Computed values

DFT (r2SCAN) run on AuPt2PdMg4 (space group R-3m, #166) finished: hyperbolic window width = 0.00 eV, average imaginary part of the interband relative permittivity (800–2500 nm) = 30
DFT (r2SCAN) run on AuNb2 (space group Fmmm, #69) finished: hyperbolic window width = 0.00 eV, average imaginary part of the interband relative permittivity (800–2500 nm) = 47